First-principles data

At the EAM (force field) level, FeCo3 (Pm-3m) shows a bulk modulus of 161 GPa. At the DFT (PBEsol) level, orthorhombic tridymite (SiO2) (C222_1, orthorhombic) ((001) plane strained biaxially by -0.75%) shows a lowest optical phonon at the zone centre (negative if imaginary) of 43.95 cm⁻¹, a mean electronic relative permittivity of 2.233 and a long-wavelength refractive index (mean over directions) of 1.494. Experimentally, unstrained SiO2 (amorphous) has an electronic permittivity of 2.098 (extrapolated from visible refractive index, refractive index dispersion). Experimentally, unstrained SiO2 (quartz, P3121) has a refractive index of 1.542 (single crystal, at 589.3 nm, birefringent). At the DFT (r2SCAN) level, YNbO4 (Cmmm, orthorhombic) shows a longest distance from Nb to its first shell of neighbours of 2.053 Å. At the HSE06@PBE level, NaMgBO3 (C2/c) (-1% uniaxial strain along [100]) shows a calculated smallest direct gap of 5.405 eV. According to DFT-LDA, ZnO (P6_3mc, hexagonal) has a calculated smallest direct gap of 0.553 eV. Experiment gives ZnO (adamantine, P63mc) a band gap of 3.3 eV (300 K). According to PBE0, AlBNAs (P-6m2) has a calculated band gap of 1.6 eV. At the DFT (PBEsol) level, Zr4WC5 (R-3m, rhombohedral) (uniaxial [0001] strain of +2.4%) shows a mean transverse strain of -0.584 %. According to DFT (PBE), Cu3Au-type AuAg3 (same cell size and shape as MgAg3) (remark: without LO-TO splitting) has a highest zone-center phonon of 148 cm-1.